Within r²SCAN, LaPtZn2 (#63) is found to have a density of 9.66 g/cm³, an energy above competing phases of 12 meV/atom, a cohesive energy of 3.91 eV/atom and a states at Fermi level of 0.46 per eV per atom.
F10V3 (#12) was studied in r2SCAN+U, where its density equals 3.18 g/cm³ and its energy above competing phases equals 2 meV/atom.
LiMgSn (#187) was studied in GGA-PBE, where its density equals 3.87 g/cm³, its cohesive energy equals 2.31 eV/atom and its states at Fermi level equals 0.29 per eV per atom.
Within r2SCAN+U, B3Fe2O12Y3 (#146) is found to have a density of 4.30 g/cm³ and an energy above competing phases of 100 meV/atom.
Within r²SCAN, Be2IrLaRu2 (#65) is found to have a density of 10.12 g/cm³, a cohesive energy of 5.55 eV/atom and a states at Fermi level of 0.62 per eV per atom.
Within r²SCAN, H7IrNa2 (#44) is found to have a density of 3.87 g/cm³, an energy above competing phases of -51 meV/atom and a cohesive energy of 2.93 eV/atom.
Cl5H9Si4 (#1) was studied in r2SCAN+D4, where its density equals 1.49 g/cm³ and its energy above competing phases equals 92 meV/atom.
Nd3Os2P6Ru4 (#139) was studied in r²SCAN, where its density equals 9.22 g/cm³, its energy above competing phases equals 24 meV/atom and its states at Fermi level equals 0.39 per eV per atom.
CuMnF5 (P-1) was studied in r2SCAN+U, where its density equals 3.99 g/cm³ and its energy above competing phases equals 42 meV/atom.
Within GGA-PBE, CsFeZnP2 (P21/c) is found to have a density of 4.51 g/cm³, an energy above competing phases of 127 meV/atom and a cohesive energy of 3.11 eV/atom.
CoPd3Cl8 (R-3m) was studied in r2SCAN+U, where its density equals 3.99 g/cm³ and its energy above competing phases equals 60 meV/atom.
Within r2SCAN+rVV10, Gd2NBr2 (P3m1) is found to have a density of 7.03 g/cm³, an energy above competing phases of -9 meV/atom, a cohesive energy of 5.20 eV/atom and a states at Fermi level of 0.15 per eV per atom.
Within r²SCAN, Au2Bi3Pd (#186) is found to have a density of 12.65 g/cm³, an energy above competing phases of 60 meV/atom, a cohesive energy of 3.02 eV/atom and a states at Fermi level of 0.41 per eV per atom.
Within GGA-PBE, Mn2Fe7Pt3Si8 (Pmmm) is found to have a density of 9.20 g/cm³, an energy above competing phases of 59 meV/atom, a cohesive energy of 5.23 eV/atom and a states at Fermi level of 0.17 per eV per atom.
Within GGA-PBE, Ge2Mn7 (#164) is found to have a density of 8.37 g/cm³, an energy above competing phases of 27 meV/atom, a cohesive energy of 3.92 eV/atom and a states at Fermi level of 0.58 per eV per atom.
Within r²SCAN, HfSc2Te3 (#148) is found to have a density of 7.29 g/cm³, a cohesive energy of 4.60 eV/atom and a states at Fermi level of 0.82 per eV per atom.